compound	symmetry	system	theory	result
PbGe3STe2Se	Cm, No. 8	-	PET-OMat-S (machine-learned potential)	formation energy -0.20 eV per atom
Ruddlesden-Popper K3Zn2F7	-	potassium-site calcium (12-fold site), 1/6 substitution	PBEsol	ΔE_sub 0.06 eV
In4GaAs2Sb3	Imm2, No. 44	(100) face, 8.9-Å-thick slab	PBEsol	CBM depth below vacuum 4.01 eV
Ir2O2F3	C2/c	-	r2SCAN+D3(BJ)	computed energy gap 0.00 eV